{"formula": "AlNaP2Se6", "case": "neutral Al vacancy in a sheet, 40-atom cell", "xc": "WC", "remark": "doubtful: the moment doesn't fit the electron count, so bands are partly filled on this k-mesh", "net spin moment of the cell [μB]": 2.119, "largest spin moment on one atom [μB]": 0.236}
{"formula": "Sc3Co2Pd", "sg": "P4/mmm", "case": "(110) surface, 8.9 Å film", "xc": "HSE06 hybrid DFT", "remark": "doubtful: it includes the strain energy of another functional's geometry", "surface energy [J/m²]": 1.62}
{"formula": "TaV5Rh2", "sg": "P-4m2", "xc": "r2SCAN meta-GGA", "density of states within about 0.4 eV of the Fermi level [states/eV per atom]": 0.894}
{"formula": "tetragonal CuIrO4 (110) surface", "sg": "#109", "case": "8.8 Å film", "xc": "HISS", "remark": "doubtful", "theoretical band gap [eV]": 0.31}
{"formula": "stannite-type CdCu2SiTe4 (100) surface", "case": "12.2 Å film", "xc": "HSE06 hybrid DFT", "theoretical smallest direct gap [eV]": 1.183}
{"formula": "Cu4Si2Se5S", "sg": "Cm", "xc": "r2SCAN meta-GGA", "hole mass (harmonic mean over directions) [m_e]": 0.671, "energy of mixing from Cu2SiS3 and Cu2SiSe3 in the Cmc21 structure [meV/atom]": 9.365}
{"formula": "TlNiO3", "sg": "Pnma", "xc": "DFT (PBEsol)", "density of states within about 0.4 eV of the Fermi level [states/eV per atom]": 0.378, "spin polarisation near the Fermi level [%]": -0.04, "largest spin moment on one atom [μB]": 0.050}
{"formula": "Ag2AlTi", "case": "(110) thin film, about 8 Å thick", "xc": "rMS-RPBEl", "largest spin moment on one atom [μB]": 1.314}
{"formula": "monoclinic La2PtSi2", "sg": "#12", "xc": "SevenNet-0 (machine-learned potential)", "formation energy [eV per atom]": -1.02}
{"formula": "Hf2IrCo2", "case": "(100) film, about 10 Å thick (on the ordered crystal's own axes)", "xc": "DFT (PBEsol)", "magnetic moment [μB per atom]": 0.19}
{"formula": "cubic AsBaCu (001) surface", "sg": "#198", "case": "9.9 Å film", "xc": "mTASK", "electron affinity [eV]": 0.72}
{"formula": "HfNi4Al3", "sg": "R-3m", "case": "Pb substituting for Al (8-fold site), 1 in 12", "xc": "HSE06 hybrid DFT", "remark": "doubtful: it includes the strain energy of another functional's geometry", "substitution energy [eV]": 2.42}